* (11-20) Na3LuCl6 surface (space group R-3, no. 148), slab thickness = 14.0 Å: HSEsol conduction band minimum below the vacuum level 2.14 eV
* RhCu2 (space group P-3m1), (0001) surface, 12.5 Å film: PBEsol E_surf 1.87 J/m^2
* AgInS2 (space group Pmn21), (100) surface, 6.2 Å film: HSE06 calculated direct band gap 2.223 eV; vs experimental value: bulk AgInS2 (chalcopyrite, I-42d): band gap 1.9 eV (direct, at unspecified low temperature, electroreflectance)
* Li3NbO4 (space group I-43m), Ag substituting for Li, 1 in 12: HSE06 average nearest-neighbor distance at the 6-coordinate dopant site 2.400 Å, per-atom volume change ΔV/V_0 6.635 %
* (110) Zr3TaSi2 surface (space group Fmm2, no. 42), slab thickness = 4.5 Å: HSE06 work function Φ 3.65 eV
* (110) ZrRuSb surface (space group F-43m, no. 216), slab thickness = 15.5 Å: HISS (remark: doubtful: it includes the strain energy of another functional's geometry) E_surf 1.44 J/m^2
* IrSF (space group P3m1), sheet, 2 layers: MS2 (remark: doubtful) conduction band minimum below the vacuum level 3.85 eV
* NbMo4, thin film exposing the (010) face, roughly 9 Å in thickness, a {110} face of the cubic parent, outermost molybdenum substituted with tungsten: SG4 calculated E_g 0.00 eV